DFT results

| Formula | Space group | Functional | Remark | Result |
|---|---|---|---|---|
| BaCaPd2As2 | P-3m1 | r²SCAN | - | imaginary part of the dielectric constant due to interband transitions at 3 eV 5.4; imaginary part of the dielectric constant due to interband transitions at 5 eV 6.3 |
| KIn(SeO4)2 | R-3 | r²SCAN | - | number of 3p electrons per potassium atom in filled states 6.0; centre of gravity of the occupied K 3p states with respect to the top of the valence band -10.58 eV; number of 5s electrons per indium atom in filled states 0.5; centre of gravity of the occupied In 5s states with respect to the top of the valence band -5.82 eV; number of 5p electrons per indium atom in filled states 0.7; centre of gravity of the occupied In 5p states with respect to the top of the valence band -4.46 eV |
| AuZnIn | F-43m | r²SCAN | - | ħω_p 8.62 eV; root-mean-square Fermi velocity 13.4 ×10⁵ m/s; product of resistivity and mean free path 9.12 ×10⁻¹⁶ Ω m² |
| Li2CaNpS4 | I-4m2 | r²SCAN | - | volume 21.0 A^3/atom |
| Ga4VO8 | C2/m | r²SCAN+U | - | ∂Eg/∂p 3.4 meV/GPa; calculated slope of Eg versus the natural logarithm of volume -0.56 eV; calculated dE_g^dir/d ln V -0.67 eV; volume scaling exponent of the magnetic moment 0.34; bulk modulus 166 GPa |
| RbNiCl3 | P63/mmc | r²SCAN+U | - | mean Bader atomic volume of rubidium 28.4 Å³; mean Bader atomic volume of nickel 10.0 Å³; mean Bader atomic volume of chlorine 29.1 Å³ |
| Pd3Au | I4/mmm | r²SCAN | - | unscreened Drude plasma energy 4.96 eV; minimum Drude plasma frequency over polarization directions 4.55 eV; energy of the lowest plasmon mode 22.93 eV; LSPR quality factor −ε′/ε″ (λ = 633 nm) 0.73; solar absorptance of an opaque sample 29 %; T_vis of a 10 nm film 25 % |
| Ag6SF5 | C2/m | r²SCAN | - | volume-normalized absorption cross section of a small nanosphere in water (400–700 nm) 9.6 μm²/μm³; volume-normalized absorption cross section of a small nanosphere in water (700–1350 nm) 6.7 μm²/μm³ |
| Hf4CP2N | P-3m1 | r²SCAN | metallic, and in good metals electrons carry most of the heat | B/G 1.43; P-wave velocity VP 5.82 km/s; transverse speed of sound 3.50 km/s; average elastic wave velocity vm 3.87 km/s; ΘD 468 K; theoretical minimum κL 1.2 W/(m·K) |
| InVCl4 | C2/c | r²SCAN+U+rVV10 shifted to the HSE06 gap | - | refractive index in the long-wavelength limit 2.15; optical dielectric constant 4.64; real part of the complex refractive index at 589 nm 2.11; long-wavelength birefringence 0.359; birefringence Δn at 589 nm 0.392; threshold energy for direct absorption of 1 per micrometer 1.69 eV |
| Pd2VSe3 | P2_1/m | r²SCAN+rVV10 | - | mean Bader atomic volume of palladium 17.8 Å³; mean Bader atomic volume of vanadium 9.8 Å³; mean Bader atomic volume of selenium 24.1 Å³ |
| C28H26N2Te2 | P-1 | r²SCAN+rVV10 | - | E above hull 199 meV per atom; cohesive energy (E_coh) 4.98 eV atom⁻¹; density 1.83 g/cc; energy of formation including the spin-orbit interaction 0.038 eV atom⁻¹ |